Computed values

We ran r²SCAN on Sc2MoPt9 (P4/mmm) and found that its magnitude of the Mo spin magnetic moment with spin-orbit coupling is 0.65 μ_B.
We ran r2SCAN+U+rVV10 on CsMnI3 (cesium manganese iodide) (#194) and found that its magnitude of the Mn spin magnetic moment with spin-orbit coupling is 4.60 μ_B.
When CsKEu2Sb2 (#99) is calculated with r2SCAN+rVV10, the magnitude of the Eu spin magnetic moment with spin-orbit coupling is 6.88 μ_B and the spin contribution to the total magnetic moment with SOC is 13.96 μB per formula unit.
When Cs2PuI2Cl4 (#139) is calculated with r2SCAN+rVV10, the magnitude of the Pu spin magnetic moment with spin-orbit coupling is 3.94 μ_B.
We ran r2SCAN+U+rVV10 on Bi3Mn4O12(NO3) (bismuth manganese oxynitrate) (#149) and found that its magnitude of the Mn spin magnetic moment with spin-orbit coupling is 2.54 μ_B.
We ran r2SCAN+rVV10 on NaMgNpCl6 (#163) and found that its magnitude of the Np spin magnetic moment with spin-orbit coupling is 3.55 μ_B and its spin contribution to the total magnetic moment with SOC is 3.87 μB per formula unit.
We ran r²SCAN on Ti2CrNiIr2Ga2 (#115) and found that its magnitude of the Ti spin magnetic moment with spin-orbit coupling is 0.28 μ_B, its magnitude of the Cr spin magnetic moment with spin-orbit coupling is 2.31 μ_B, its magnitude of the Ni spin magnetic moment with spin-orbit coupling is 0.61 μ_B and its spin contribution to the total magnetic moment with SOC is 1.05 μB per formula unit.
When Ra3CaAm2O9 (#164) is calculated with r²SCAN, the magnitude of the Am spin magnetic moment with spin-orbit coupling is 3.72 μ_B.